Simulation summary

| compound | space group | theory | Fermi-level density of states [per eV per atom] |
|---|---|---|---|
| Ni2GaSe2S | Cc | r2SCAN | 0.096 |
| YAuSb$_2$ | P4/nmm, #129 | r2SCAN | 0.31 |